rhombohedral MoB2 / GGA-PBEsol / density of states within about 0.4 eV of the Fermi energy: 0.290 states/eV per atom